TM gives a neutral vacant W site in WRu₃Ge₄ in R3, no. 146 (32-site supercell) a density of states within about 0.4 eV of the Fermi level of 0.560 states/eV per atom.